[LAK on r²SCAN geometries] amorphous ternary oxide containing indium and zinc in a mole ratio of 5 to 1, O atom (bonded to 4 In; 3.45 Å from the defect) at an O vacancy holding one H (charge +1; as H on metal; the missing O was bonded to 3 In; nearest metals In at 1.9 Å, In at 2.0 Å, In at 2.1 Å, Zn at 3.5 Å and In at 3.5 Å) (remark: such values missed their lab check; a learned potential made the glass): nuclear quadrupole coupling constant C_Q of ¹⁷O = 3.07 MHz
[r²SCAN] amorphous ternary oxide containing gallium and zinc in a mole ratio of 1 to 5, O atom (bonded to 4 Zn; 3.07 Å from the defect) at an O vacancy holding one H (charge +1; as H on metal; the missing O was bonded to 1 Ga and 2 Zn; nearest metals Ga at 1.7 Å, Zn at 1.9 Å, Zn at 2.1 Å, Ga at 3.2 Å and Zn at 3.2 Å) (remark: not checked against measurements; a learned potential made the glass; without the cell's charged background, about 0.2 eV higher per unit of positive charge; with the core hole its sign may differ): initial-state O 1s core-level binding energy shift relative to the O average in the defect-free film = 0.14 eV, initial-state O 1s core-level binding energy shift relative to the same atom in the defect-free structure = 0.26 eV
[r²SCAN] Mo₃Al in Pm3̄n, P at an interstitial site (Pᵢ), in 1 bar PH₃ + 1 bar H₂, provided no compound precipitates (remark: not checked against measurements): log₁₀ c_eq (dissolved P atoms per host atom, T = 100 °C) = -56.7, log₁₀ c_eq (dissolved P atoms per host atom, T = 400 °C) = -31.0, log₁₀ c_eq (dissolved P atoms per host atom, T = 800 °C) = -18.9
[r²SCAN+rVV10//rev-vdW-DF2] reaction Ir(CH2CHCHCH2)(Cp)* + O* → Ir(CH2CHCCH2)(Cp)* + OH* on Ir(211) precovered with 7.7 O per nm², A = 1.82 nm² (remark: the same calculation in rev-vdW-DF2 missed its lab check on clean surfaces' barriers; the clean surface's cell may differ in width): transition-state destabilization relative to the clean surface, both energies referenced to the gas (positive = less stable) = 2.77 eV